When β1-potassium hexafluorouranate(IV) is calculated with r²SCAN, the formation energy is -3.67 eV/atom.

We ran r²SCAN on tetragonal Lu-Co-Zn compound Lu3Co2Zn [P4/mmm, No. 123] (remark: without LO-TO splitting) and found that its highest zone-center phonon is 173 cm-1.

When triclinic IBr3 [P-1, No. 2] (lattice fixed to that of ICl3) is calculated with HSE06+D3, the calculated smallest direct gap is 2.075 eV and the hole mass (harmonic mean over directions) is 1.562 m_e.

We ran SevenNet-0 (machine-learned potential) on rhombohedral calcium bismuth zirconium oxide CaBi2ZrO6 [R3, No. 146] and found that its bulk modulus is 69 GPa.